DFT results

r2SCAN+D4 predicts that BiBrCl2 in Immm has a crystallographic density Dx of 4.65 g/cm3 and a decomposition energy (negative if stable) of 52 meV per atom.

r²SCAN gives Ti8Nd8O19Se9 in Pm, No. 6 a crystallographic density Dx of 5.66 g/cm3.

GGA-PBEsol predicts that TaHf2Si2 in P4/mbm, No. 127 has a crystallographic density Dx of 11.74 g/cm3 and a density of states at the Fermi energy of 0.35 per eV per atom.

r²SCAN predicts that Al2RuCo in Fm-3m, No. 225 has a crystallographic density Dx of 7.21 g/cm3, a decomposition energy (negative if stable) of -16 meV per atom, a cohesive energy (E_coh) of 5.19 eV atom⁻¹ and a density of states at the Fermi energy of 0.32 per eV per atom.

r²SCAN gives HfYN2 in R-3m, No. 166 a crystallographic density Dx of 9.52 g/cm3, a decomposition energy (negative if stable) of -17 meV per atom, a cohesive energy (E_coh) of 6.99 eV atom⁻¹ and a density of states at the Fermi energy of 0.21 per eV per atom.

r2SCAN+rVV10 predicts that NaAsTe2 in R-3m, No. 166 has a crystallographic density Dx of 5.21 g/cm3 and a cohesive energy (E_coh) of 2.71 eV atom⁻¹.

r²SCAN predicts that KGeP in P63mc, No. 186 has a crystallographic density Dx of 3.13 g/cm3 and a decomposition energy (negative if stable) of 30 meV per atom.

r2SCAN+rVV10 gives Cu3CsO2 in P-3m1, No. 164 a crystallographic density Dx of 4.88 g/cm3, a decomposition energy (negative if stable) of 3 meV per atom and a cohesive energy (E_coh) of 3.96 eV atom⁻¹.

GGA-PBE predicts that HgPd3Th3 in R-3, No. 148 has a crystallographic density Dx of 11.89 g/cm3, a decomposition energy (negative if stable) of 73 meV per atom, a cohesive energy (E_coh) of 4.94 eV atom⁻¹ and a density of states at the Fermi energy of 0.99 per eV per atom.

r2SCAN+rVV10 gives BeK2GeSe4 in I-42m, No. 121 a crystallographic density Dx of 4.05 g/cm3, a decomposition energy (negative if stable) of 23 meV per atom and a cohesive energy (E_coh) of 3.54 eV atom⁻¹.

r2SCAN+rVV10 predicts that Ge2SeI2 in Cm, No. 8 has a crystallographic density Dx of 5.32 g/cm3 and a cohesive energy (E_coh) of 2.98 eV atom⁻¹.

r²SCAN predicts that LiCeNi2P2 in P-3m1 has a crystallographic density Dx of 6.33 g/cm3, a decomposition energy (negative if stable) of 2 meV per atom, a cohesive energy (E_coh) of 4.62 eV atom⁻¹ and a density of states at the Fermi energy of 0.73 per eV per atom.

r²SCAN gives MoLiSiAs in P4/nmm, No. 129 a crystallographic density Dx of 5.89 g/cm3, a decomposition energy (negative if stable) of 150 meV per atom, a cohesive energy (E_coh) of 4.08 eV atom⁻¹ and a density of states at the Fermi energy of 0.25 per eV per atom.

r²SCAN predicts that Ta4FeP in P4/mcc has a crystallographic density Dx of 14.37 g/cm3, a cohesive energy (E_coh) of 7.02 eV atom⁻¹ and a density of states at the Fermi energy of 0.47 per eV per atom. As measured, Ta4FeP (P4/mcc) has a density of 14.45 g/cm³ (Nb4CoSi type, X-ray density, X-ray diffraction).

r2SCAN+rVV10 gives AuCu3-type ThSn3 in Pm-3m a crystallographic density Dx of 9.28 g/cm3, a decomposition energy (negative if stable) of -7 meV per atom, a cohesive energy (E_coh) of 4.66 eV atom⁻¹ and a density of states at the Fermi energy of 0.68 per eV per atom. Experiment gives it a density of 9.3 g/cm³ (L12, 298 K, X-ray powder diffraction).

r²SCAN predicts that AuRa in Pm-3m, No. 221 has a crystallographic density Dx of 10.18 g/cm3, a decomposition energy (negative if stable) of 50 meV per atom, a cohesive energy (E_coh) of 3.10 eV atom⁻¹ and a density of states at the Fermi energy of 0.88 per eV per atom.

r2SCAN+rVV10 gives antifluorite Rb2Se a crystallographic density Dx of 3.27 g/cm3, a decomposition energy (negative if stable) of -161 meV per atom and a cohesive energy (E_coh) of 2.72 eV atom⁻¹. Measurements on it find a density of 3.22 g/cm³ (cubic, 298 K) and a cohesive energy of 2.78 eV per atom (heats of formation).

r2SCAN+rVV10 gives NbTlOF4 in C2, No. 5 a crystallographic density Dx of 5.95 g/cm3 and a cohesive energy (E_coh) of 5.17 eV atom⁻¹.

r²SCAN gives MnTiAs in Pnma, No. 62 a crystallographic density Dx of 6.74 g/cm3, a decomposition energy (negative if stable) of -54 meV per atom, a cohesive energy (E_coh) of 4.35 eV atom⁻¹ and a density of states at the Fermi energy of 0.26 per eV per atom.

r2SCAN+rVV10 predicts that Tl2K3Cl5 in P4/mmm, No. 123 has a crystallographic density Dx of 4.40 g/cm3 and a cohesive energy (E_coh) of 3.24 eV atom⁻¹.

r²SCAN gives Tm2S3 in P21/m a crystallographic density Dx of 6.53 g/cm3 and a decomposition energy (negative if stable) of 21 meV per atom. In experiments on Tm2S3 (P21/m), the density is 6.27 g/cm³ (Ho2S3 type).

r²SCAN gives Be2PdRu in Fm-3m, No. 225 a crystallographic density Dx of 8.66 g/cm3, a decomposition energy (negative if stable) of 110 meV per atom, a cohesive energy (E_coh) of 4.87 eV atom⁻¹ and a density of states at the Fermi energy of 0.43 per eV per atom.

r²SCAN predicts that BeBa4O3Te2 in P63/mmc, No. 194 has a crystallographic density Dx of 4.83 g/cm3 and a cohesive energy (E_coh) of 5.03 eV atom⁻¹.

r²SCAN gives Tl3TeO3F in R3, No. 146 a crystallographic density Dx of 7.66 g/cm3, a decomposition energy (negative if stable) of 10 meV per atom and a cohesive energy (E_coh) of 3.44 eV atom⁻¹.

r²SCAN predicts that Ga5MgBa3 in R32, No. 155 has a crystallographic density Dx of 4.78 g/cm3 and a cohesive energy (E_coh) of 2.90 eV atom⁻¹.

r2SCAN+rVV10 predicts that PtRb2Se2 in Immm, No. 71 has a crystallographic density Dx of 6.05 g/cm3, a decomposition energy (negative if stable) of -93 meV per atom and a cohesive energy (E_coh) of 3.68 eV atom⁻¹.

r2SCAN+rVV10 gives Cs2TeS2 in Cmc21, No. 36 a crystallographic density Dx of 4.27 g/cm3, a decomposition energy (negative if stable) of -38 meV per atom and a cohesive energy (E_coh) of 3.09 eV atom⁻¹.

r²SCAN predicts that PdIrLi2 in P-6m2, No. 187 has a crystallographic density Dx of 9.71 g/cm3, a decomposition energy (negative if stable) of 25 meV per atom, a cohesive energy (E_coh) of 3.92 eV atom⁻¹ and a density of states at the Fermi energy of 0.53 per eV per atom.

GGA-PBEsol predicts that OsTi3Na4O12 in Pc, No. 7 has a crystallographic density Dx of 4.68 g/cm3.

r²SCAN predicts that In2Ni3Ge in P-6m2, No. 187 has a crystallographic density Dx of 8.33 g/cm3, a decomposition energy (negative if stable) of 7 meV per atom, a cohesive energy (E_coh) of 4.01 eV atom⁻¹ and a density of states at the Fermi energy of 0.57 per eV per atom.

r²SCAN predicts that In37ZnCdRh5 in P4, No. 75 has a crystallographic density Dx of 7.67 g/cm3, a decomposition energy (negative if stable) of 23 meV per atom, a cohesive energy (E_coh) of 2.85 eV atom⁻¹ and a density of states at the Fermi energy of 0.38 per eV per atom.

r²SCAN predicts that LuKF4 in Cmcm, No. 63 has a crystallographic density Dx of 4.24 g/cm3 and a cohesive energy (E_coh) of 5.36 eV atom⁻¹. In experiments on LuKF4 (phase not stated), the density is 5.2 g/cm³.